Simulation summary

formula  symmetry  system  method  remark  result
Hf2FeCu  P4/mmm  (110) surface, 6.6 Å film  HSE06  doubtful  WF 3.96 eV
Ca2Ta2O7  C2/m  hafnium at the tantalum position (Hf_Ta), 1 in 6  HSE06  -  calculated max. energy gap near EF 4.936 eV; calculated highest occupied to lowest unoccupied eigenvalue gap 1.221 eV; total magnetization of the cell 1 Bohr magnetons; maximum site-projected spin moment 0.473 Bohr magnetons